First-principles data

Formula  System  Theory  Remark  O 1s binding energy shift without final-state effects, relative to the O average in the defect-free film [eV]  Initial-state chemical shift of the O 1s XPS binding energy from the same atom's defect-free value [eV]
amorphous ternary oxide containing indium and gallium in a mole ratio of 1 to 5  O atom (bonded to 3 Ga; 1.75 Å from the defect) at interstitial H (charge -1; as a hydroxyl; nearest metals Ga at 2.2 Å, Ga at 2.3 Å, Ga at 2.3 Å, Ga at 2.6 Å and Ga at 2.7 Å)  r²SCAN  not checked against measurements; a learned potential made the glass; metals trap two of the electrons, and in HSE06 such forms are almost never as stable as charge +1; includes a lasting rearrangement of the glass; without the cell's charged background, about 0.2 eV higher per unit of positive charge; with the core hole its sign may differ  -0.50  -0.34
amorphous ternary oxide containing gallium and zinc in a mole ratio of 1 to 1  O atom (bonded to 2 Ga and 1 Zn; 3.79 Å from the defect) at an O vacancy (charge +2; the missing O was bonded to 2 Ga and 1 Zn; nearest metals Ga at 2.0 Å, Ga at 2.4 Å, Zn at 2.7 Å, Ga at 3.5 Å and Ga at 3.7 Å)  r²SCAN  not checked against measurements; a learned potential made the glass; without the cell's charged background, about 0.2 eV higher per unit of positive charge; with the core hole its sign may differ  0.22  0.14